In2GeSiO7 [C2/m], C2/m order with 100% unlike pairs by PBEsol (remark: doubtful: it includes the strain energy of another functional's geometry) -> formation energy -2.0 eV per atom
Ga6InSb7 [#160] by r2SCAN (remark: doubtful: it includes the strain energy of another functional's geometry) -> formation energy -0.2 eV per atom
NdCo3In6 [#59] by PBE -> formation energy -0.1 eV per atom
Ga4Al3Sb7 [#160] by PET-OMat-S (machine-learned potential) -> formation energy -0.1 eV per atom
Ti3WGe3Si5 [#3] by PBEsol (remark: doubtful: it includes the strain energy of another functional's geometry) -> formation energy -0.5 eV per atom
In2Ga2Sb3F3 [#146] by r2SCAN (remark: doubtful: it includes the strain energy of another functional's geometry) -> formation energy -0.9 eV per atom
ordered Sn0.5Ge0.5C4 [#160] by PBE -> formation energy 1.1 eV per atom
Li9Sn4 [#194] by RPBE (remark: doubtful: it includes the strain energy of another functional's geometry) -> formation energy -0.3 eV per atom
KLaCr2O6 [#123] by r2SCAN (remark: doubtful: it includes the strain energy of another functional's geometry) -> formation energy -2.6 eV per atom
In2AlN3 [#44] by PW91 (remark: doubtful: it includes the strain energy of another functional's geometry) -> formation energy -0.4 eV per atom
Cr6AlSi [Pm-3] by PBE -> formation energy -0.2 eV per atom
ordered CdS0.75Se0.25 [#156] by r2SCAN -> formation energy -0.8 eV per atom